Calculated properties

WMoN2 [P63/mmc], neutral Mo-on-W antisite, 32-atom cell, from the pure elements by optB86b-vdW (remark: doubtful: it includes the strain energy of another functional's geometry) -> E_form -0.6 eV
CdZnO2 [P3m1, #156], F(i)[0] center, 36-atom supercell, elemental reference states by DFT-LDA (remark: doubtful: it includes the strain energy of another functional's geometry) -> E_form -1.6 eV
TlPbI3 (thallium lead iodide) [Cmcm, #63], Vac(I)[0] center (site 2 of 2), 30-atom supercell, elemental reference states by PET-OMat-S (machine-learned potential) -> E_form 1.8 eV
TiNiSi4 [R-3m], neutral Si-on-Ti antisite, 24-atom cell, from the pure elements by DFT (PBEsol) -> E_form 3.2 eV
InAlO3 [R32, #155], Vac(In)[0] center, 40-atom supercell, elemental reference states by MACE-MPA-0 (machine-learned potential) -> E_form 6.3 eV
Ca2SnGe2 [P4/mbm, #127], Sn(Ca)[0] center, 30-atom supercell, elemental reference states by AM05 (remark: doubtful: it includes the strain energy of another functional's geometry) -> E_form 2.0 eV
monoclinic lanthanum tantalate, Vac(O)[0] center (site 4 of 4), 24-atom supercell, elemental reference states by DFT (PBE) -> E_form 6.3 eV
Ga2Al3As5 [P1], neutral Ga vacancy (site 1 of 2), 30-atom cell, from the pure elements by SevenNet-l3i5 (machine-learned potential) -> E_form 2.3 eV
ScInGaN3 [P3m1, #156], N(i)[0] center, 24-atom supercell, elemental reference states by PET-OMat-S (machine-learned potential) -> E_form 2.6 eV
Pd3Pb2S2 [R-3m, #166], Vac(Pb)[0] center (8-fold site), 28-atom supercell, elemental reference states by MACE-MPA-0 (machine-learned potential) -> E_form 1.3 eV
GeSi3O8 [Cmmm, #65], Ge(Si)[0] center (site 2 of 2), 24-atom supercell, elemental reference states by SevenNet-0+D3(BJ) (machine-learned potential) -> E_form 3.3 eV
Pt4GeSi3 [Pmn2_1, #31], Vac(Pt)[0] center (site 3 of 3), 32-atom supercell, elemental reference states by PET-OMat-S (machine-learned potential) -> E_form 1.7 eV
WMo3N4 [P-6m2, #187], Vac(N)[0] center (next to 3 Mo and 3 W), 32-atom supercell, elemental reference states by DFT (PBE) -> E_form 1.5 eV
ScIn2Al3N6 [P31m, #157], Vac(Al)[0] center, 36-atom supercell, elemental reference states by PET-OMat-S (machine-learned potential) -> E_form 8.5 eV
WTi3Si3Ge [Pm, #6], Vac(Si)[0] center (next to 4 Ge, 2 Si, 4 Ti and 2 W), 32-atom supercell, elemental reference states by r2SCAN meta-GGA -> E_form 2.3 eV
MoNbS2Se2 [P3m1, #156], Vac(Mo)[0] center, 24-atom supercell, elemental reference states by PBEsol+D3(BJ)-ATM+SOC (remark: doubtful: it includes the strain energy of another functional's geometry) -> E_form 5.6 eV
Li8TiO6 [P6_3cm, #185], Vac(O)[0] center (next to 4 Li and 1 Ti), 30-atom supercell, elemental reference states by SevenNet-l3i5+D3(BJ) (machine-learned potential) -> E_form 7.0 eV
ZrTe2 (zirconium ditelluride) [P-3m1, #164], H(i)[0] center, Zr-rich chemical potentials, 27 atoms per supercell, biaxial ε_∥ = -0.75% in (0001) by PET-MAD-S 1.6 (machine-learned potential) (remark: doubtful: it includes the strain energy of another functional's geometry) -> E_form 0.4 eV
Ge3Si3N8 [P-6, #174], Li(i)[0] center, 28-atom supercell, elemental reference states by vdW-DF-cx (remark: doubtful: it includes the strain energy of another functional's geometry) -> E_form 0.8 eV
Ga3In2Sb5 [R3m], neutral Ga-on-Sb antisite (site 1 of 5), 30-atom cell, from the pure elements by RPBE+D3 (remark: doubtful: it includes the strain energy of another functional's geometry) -> E_form 0.9 eV
HfPt2Se6 [P-3m1], neutral Pt vacancy, 36-atom cell, from the pure elements by DFT (PBE) (remark: doubtful: it includes the strain energy of another functional's geometry) -> E_form 2.9 eV
MoSTe [P-3m1, #164], Vac(Mo)[0] center (next to 6 S), 36-atom supercell, elemental reference states by PBE+D3(BJ) -> E_form 5.9 eV
Ba2HgZnO4 [P4/mmm, #123], Vac(O)[0] center (5-fold site), biaxially strained by +2% in the (001) plane (ordered-cell indices), supercell of 32 atoms, chemical potentials of the pure elements by DFT (PBEsol) (remark: doubtful: it includes the strain energy of another functional's geometry) -> E_form 1.9 eV
Fe3Co2Ni [Cmmm, #65], Fe(Co)[0] center, 24-atom supercell, elemental reference states by PET-OMat-S (machine-learned potential) -> E_form 0.0 eV